Computed values

compound & symmetry & case & method & remark & result \\
\hline
Ta4N5 & I4/m & Pt_i diffusion & optB86b-vdW on r²SCAN geometries & not checked against measurements & diffusion barrier along [001] 4.43 eV; upper limit on the migration energy for diffusion in all three dimensions 4.45 eV; formation energy of the highest transition state for Pt migration, referenced to bulk Pt 8.85 eV \\
Pd2Si & P-62m & Sn migration by the interstitial mechanism & r2SCAN meta-GGA & not checked against measurements; a lower, disordered structure isn't counted & diffusion barrier along [001] 2.85 eV; activation energy for migration in three dimensions 2.99 eV; formation energy of the highest transition state for Sn migration, referenced to bulk Sn 3.43 eV \\
dititanium nitride & P42/mnm & rhenium diffusing by the vacancy mechanism, substitutional on the Ti site, paired with V_Ti & PBEsol on r²SCAN geometries & not checked against measurements; activation energies built on it missed their lab check & activation energy for migration in three dimensions 3.69 eV; highest saddle-point energy for solute jumps, relative to the most stable solute–vacancy pair 3.69 eV \\
rhombohedral LaAlO3 & R-3c & F migration by the vacancy mechanism, path: the lowest for long-range travel, on O's site, paired with a vacancy of O, charge +3 & DFT (PBEsol) & the pair may not be bound; an unconfirmed saddle; not checked against measurements & activation barrier for hopping 0.73 eV \\
AlIr & Pm-3m & gold diffusing by the vacancy mechanism, substitutional on the Ir site, paired with V_Ir & r2SCAN meta-GGA & not checked against measurements; the ideal crystal is unstable in this method; an upper bound; activation energies built on it missed their lab check & activation energy for migration in three dimensions 4.66 eV; highest saddle-point energy for solute jumps, relative to the most stable solute–vacancy pair 2.48 eV \\
trimolybdenum silicide & Pm-3n & Cr_i diffusion & RPBE on r²SCAN geometries & not checked against measurements & activation energy for migration in three dimensions 0.82 eV; formation energy of the highest transition state for Cr migration, referenced to bulk Cr 6.37 eV \\
diffusion of the B interstitial or interstitialcy along the Σ3 (112)[1-10] symmetric tilt grain boundary in diamond-cubic Si & - & charge state +1 & DD-PBE0 & not checked against measurements; no finite-size charge correction & diffusion barrier along [1-10] 1.47 eV; diffusion barrier along [11-1] 1.65 eV; minimum migration barrier over directions, relative to the bulk value 0.65 eV \\
NbSi2 & P6222 & Ti migration by the interstitial mechanism & r2SCAN meta-GGA & not checked against measurements & diffusion barrier along [001] 0.56 eV; activation energy for migration in three dimensions 0.81 eV; formation energy of the highest transition state for Ti migration, referenced to bulk Ti 4.31 eV \\
ruthenium aluminide & Pm-3m & cadmium diffusing by the vacancy mechanism, substitutional on the Al site, paired with V_Al & RPBE on r²SCAN geometries & not checked against measurements; a structure wasn't relaxed in its final electronic state; an upper bound; activation energies built on it missed their lab check & activation energy for migration in three dimensions 3.26 eV; highest saddle-point energy for solute jumps, relative to the most stable solute–vacancy pair 3.16 eV \\
VN & P-6m2 & Re migration by the interstitial mechanism & RPBE on r²SCAN geometries & not checked against measurements; a lower path may be missing & activation energy for migration in three dimensions 2.27 eV; formation energy of the highest transition state for Re migration, referenced to bulk Re 13.30 eV \\
diffusion of the pair of substitutional Ni and a vacancy on Al sites along the (112)[1-10] symmetric tilt grain boundary in θ-CuAl2 & - & - & RPBE & not checked against measurements; the defect's lowest form includes an antisite, and might come apart; a path might leave an antisite behind; a lower path may exist & diffusion barrier along [1-10] 1.42 eV; diffusion barrier along [11-1] 1.42 eV; minimum migration barrier over directions, relative to the bulk value 0.63 eV; migration barrier in the easiest direction minus the bulk's, plus the segregation energy -1.37 eV \\
W & Pm-3n & K migration by the vacancy mechanism, on W's site, paired with a vacancy of W & r2SCAN meta-GGA & not checked against measurements & diffusion barrier along [010] 4.97 eV; upper limit on the migration energy for diffusion in all three dimensions 5.45 eV; highest saddle-point energy for solute jumps, relative to the most stable solute–vacancy pair 4.97 eV; solute–vacancy binding energy (positive = attractive) 3.28 eV \\